Computed values

Task: estimate the r2SCAN meta-GGA result for Ga substituting for Al (site 1 of 4) in Ti2NbAl9 (C2/m) (1 in 18).
Answer: density of states N(E) averaged over approximately E$_F$ ± 0.4 eV 0.332 states/eV per atom

Q: What does GGA-PBEsol give for a Pb-on-Mg substitution (Pb$_{\mathrm{Mg}}$) in eta-MgZn$_2$ (P6$_3$/mmc, No. 194) (1 of 12 replaced)?
A: The density of states N(E) averaged over approximately E$_F$ ± 0.4 eV is 0.274 states/eV per atom.

Task: estimate the GGA-PBEsol result for TiAl2GaO6 (R3).
Answer: density of states N(E) averaged over approximately E$_F$ ± 0.4 eV 0.343 states/eV per atom, degree of spin polarisation around E$_F$ 97.19 %, maximum site-projected spin moment 0.656 μ_B and ΔH$_{mix}$ relative to TiAl$_3$O$_6$ (R3) and TiGa$_3$O$_6$ (R3) 7.870 meV atom⁻¹

Q: What does PBE+D3(BJ) give for an In-on-W substitution (In$_{\mathrm{W}}$) in NbWS$_4$ (P$\bar{3}$m1, No. 164) (In doping level: 25%) (remark: doubtful)?
A: The density of states N(E) averaged over approximately E$_F$ ± 0.4 eV is 0.424 states/eV per atom.

Task: estimate the GGA-PBEsol result for neutral Zr on the Ti site (Zr$_{\mathrm{Ti}}$) in ZrTiN$_2$ (R$\bar{3}$m, No. 166) (supercell of 28 atoms).
Answer: density of states N(E) averaged over approximately E$_F$ ± 0.4 eV 0.381 states/eV per atom

Task: estimate the DFT-LDA result for the (001) surface of β-tin Si (slab thickness = 7.9 Å).
Answer: density of states N(E) averaged over approximately E$_F$ ± 0.4 eV 0.414 states/eV per atom

Q: What does r2SCAN meta-GGA give for a 2D slab of Mo$_3$NbV$_2$S$_{12}$ (remark: doubtful)?
A: The density of states N(E) averaged over approximately E$_F$ ± 0.4 eV is 0.431 states/eV per atom.

Task: estimate the AM05 result for a Sb-on-P substitution (Sb$_{\mathrm{P}}$) in LiFeP (P4/nmm, No. 129) (Sb doping level: 25%).
Answer: density of states N(E) averaged over approximately E$_F$ ± 0.4 eV 0.567 states/eV per atom

Task: estimate the r2SCAN meta-GGA result for an Y-on-Hf substitution (Y$_{\mathrm{Hf}}$) (site 3 of 3) in Hf$_2$TaNbC$_4$ (C2/m, No. 12) (Y doping level: 12.5%).
Answer: density of states N(E) averaged over approximately E$_F$ ± 0.4 eV 0.270 states/eV per atom

Task: estimate the GGA-PBE result for D023 ZrAl$_3$ (I4/mmm, No. 139).
Answer: density of states N(E) averaged over approximately E$_F$ ± 0.4 eV 0.274 states/eV per atom

Task: estimate the r2SCAN meta-GGA result for Zr3O (P6322).
Answer: density of states N(E) averaged over approximately E$_F$ ± 0.4 eV 0.630 states/eV per atom

Task: estimate the GGA-PBE result for a neutral Nb vacancy (V$_{\mathrm{Nb}}$) in Ta$_2$NbN$_3$ (P$\bar{6}$, No. 174) (supercell of 36 atoms).
Answer: density of states N(E) averaged over approximately E$_F$ ± 0.4 eV 0.196 states/eV per atom

Q: What does GGA-PBE give for TaNb (P4/nmm)?
A: The density of states N(E) averaged over approximately E$_F$ ± 0.4 eV is 1.363 states/eV per atom.

Q: What does GGA-PBEsol give for a Ga-on-Si substitution (Ga$_{\mathrm{Si}}$) (next to 2 Nb, 6 Si and 4 Ta) in NbTaSi$_2$ (Pmm2, No. 25) (Ga doping level: 6.25%)?
A: The density of states N(E) averaged over approximately E$_F$ ± 0.4 eV is 0.425 states/eV per atom.

Task: estimate the DFT-LDA result for Ga substituting for Ge in Pt2GeSi (Pmn21) (12.5% Ga).
Answer: density of states N(E) averaged over approximately E$_F$ ± 0.4 eV 0.256 states/eV per atom

Q: What does r2SCAN meta-GGA give for Fe substituting for Cr in rutile CrO2 (P42/mnm) (25% Fe)?
A: The density of states N(E) averaged over approximately E$_F$ ± 0.4 eV is 0.304 states/eV per atom, the degree of spin polarisation around E$_F$ is 54.75 %, the net spin magnetisation per cell is 7.993 μ_B and the maximum site-projected spin moment is 2.168 μ_B.